Simulation summary

According to HSE03, CaPdIn$_2$ (Cmcm, orthorhombic) has an average DOS within approximately ±0.2 eV of the Fermi level of 0.362 states/eV per atom.